Computed values

Task: estimate the LDA result for orthorhombic Ge2La3Ni2 (Immm) (remark: doubtful: it includes the strain energy of another functional's geometry).
Answer: ΔHf -0.6 eV per atom

Q: What does PBEsol give for a neutral Zr-on-Pd antisite (site 3 of 4) in MgZr2Pd9 (P4/mmm) (24-atom cell, from the pure elements)?
A: The formation enthalpy is 1.6 eV.

Task: estimate the HSE06 result for a neutral La vacancy (V(La)) (next to 12 Al, 1 La and 3 Sr) in monoclinic Al8La3Sr (Cm) (36-atom cell, chemical potentials of the pure elements) (remark: doubtful: it includes the strain energy of another functional's geometry).
Answer: formation enthalpy 2.2 eV

Q: What does LDA give for the (110) surface plane of orthorhombic CoSn4 (Ccce) (d_slab = 10.9 Å)?
A: The electron work function is 4.4 eV.

Q: What does PBEsol give for a neutral Ti vacancy (Vac(Ti)) (site 6 of 7) in triclinic C2N6Ti7V (P1) (simulation box of 32 atoms)?
A: The density of states N(E) averaged over approximately EF ± 0.4 eV is 0.376 states/eV per atom.

Q: What does PBEsol give for rhombohedral Co6Ru (R-3)?
A: The density of states N(E) averaged over approximately EF ± 0.2 eV is 1.556 states/eV per atom, the spin polarization around the Fermi energy is -20.57 %, the Hill shear modulus is 123.4 GPa, the Hill-averaged Young's modulus is 312.1 GPa, the elastic stiffness constant C11 is 421.1 GPa and the elastic stiffness constant C12 is 130.9 GPa.

Task: estimate the HSE06 result for the (001) surface of LaZr2Sn (Cmcm) (8.8 Å film).
Answer: computed band gap Eg 0.0 eV

Q: What does LDA give for the (001) surface plane of orthorhombic Cl3RbSr (Pnma) (d_slab = 15.2 Å) (remark: doubtful: it includes the strain energy of another functional's geometry)?
A: The E_surf is 0.3 J/m^2.

Q: What does PBEsol give for a Cr-for-Mo substitution (Cr(Mo)) in tetragonal Mo2Si (I4/mcm) (1-in-16 replacement)?
A: The substitution energy E_sub is 0.5 eV.

Task: estimate the HSE06 result for the (110) surface of CdZnS2 (Pna21) (10.3 Å film).
Answer: ionization potential (IP) 6.5 eV

Task: estimate the PET-OMat-S+D3(BJ) (machine-learned potential) result for a neutral Se vacancy (V(Se)) (site 4 of 5) in trigonal Hf2Se10Sn2Zr (P-3m1) (45-atom cell, chemical potentials of the pure elements).
Answer: formation enthalpy 3.1 eV

Q: What does MS0 give for the (100) surface plane of orthorhombic CHf3Sb (Cmcm) (d_slab = 5.2 Å) (remark: doubtful: it includes the strain energy of another functional's geometry)?
A: The E_surf is 2.2 J/m^2.

Task: estimate the r2SCAN result for the (11-20) surface plane of hexagonal MgNSc2 (P6_3/mmc) (d_slab = 8.0 Å).
Answer: electron work function 3.3 eV

Q: What does MS0 give for BaCaPt2Ga2 (P-3m1)?
A: The density of states N(E) averaged over approximately EF ± 0.2 eV is 0.502 states/eV per atom.

Q: What does HSE06 give for a neutral Pd vacancy in La5PdCu2 (Fmmm) (32-atom cell, from the pure elements) (remark: doubtful: it includes the strain energy of another functional's geometry)?
A: The formation enthalpy is 2.4 eV.

Task: estimate the r2SCAN result for trigonal Cl6MoNa2 (P-31m).
Answer: density of states N(E) averaged over approximately EF ± 0.4 eV 0.275 states/eV per atom, spin polarization around the Fermi energy 99.98 % and highest spin magnetic moment among all atomic sites 1.707 μ_B

Q: What does r2SCAN+D3(BJ) give for a 2D sheet of monoclinic PtSe6Ta2 (C2/m) (2L)?
A: The density of states N(E) averaged over approximately EF ± 0.2 eV is 0.153 states/eV per atom.

Q: What does HSE06 give for a neutral Au vacancy (V(Au)) (site 1 of 7) in orthorhombic Au12CuIn3 (Amm2) (32-atom cell, chemical potentials of the pure elements) (remark: doubtful: it includes the strain energy of another functional's geometry)?
A: The formation enthalpy is 0.6 eV.

Q: What does LDA give for hexagonal GeMn3?
A: The density of states N(E) averaged over approximately EF ± 0.4 eV is 1.419 states/eV per atom, the spin polarization around the Fermi energy is -8.77 % and the highest spin magnetic moment among all atomic sites is 2.402 μ_B.
In experiments on it, the ordered moment is 2 μB (hexagonal, for Mn, neutron diffraction).

Q: What does MS-PBEl give for a Sb-for-P substitution (Sb(P)) (next to 1 B) in trigonal Al2AsBP2 (P3m1) (1-in-18 replacement)?
A: The computed largest energy gap near the Fermi level is 1.203 eV and the computed ε(lowest unoccupied) − ε(highest occupied) is 1.203 eV.

Q: What does optB86b-vdW give for the (110) surface plane of tetragonal Cd2SSe (I4_1/amd) (d_slab = 7.8 Å) (remark: doubtful: it includes the strain energy of another functional's geometry)?
A: The E_surf is 0.7 J/m^2.

Task: estimate the PBEsol result for In substituting for Au in HfZr2PtAu2Al3 (Amm2) (1 in 8).
Answer: density of states N(E) averaged over approximately EF ± 0.4 eV 0.405 states/eV per atom

Task: estimate the HSE06 result for the (11-20) surface of VMo3Ga2C2 (P3m1) (7.5 Å film).
Answer: computed band gap Eg 0.0 eV

Q: What does r2SCAN give for CsLiTlBi (R3m)?
A: The a-axis length is 4.929 Å and the unit cell dimension c is 21.58 Å.